{"compound": "(CH3)3CNH2* → CH3C(CH2)(CH3)NH2* + H* step on the (0001) facet of Ru precovered with 1.3 COD per nm²", "system": "1.59 nm² cell, cod: 1,5-cyclooctadiene", "method": "harmonic transition-state theory on r²SCAN+rVV10//rev-vdW-DF2", "remark": "the same calculation in rev-vdW-DF2 missed its lab check on clean surfaces' barriers; any barrier to entering the layer is left out; may be too fast, as any rise to the separated fragments isn't counted", "common logarithm of the reaction probability per surface collision from the gas phase at 300 °C, layer blocking not included": 0.0}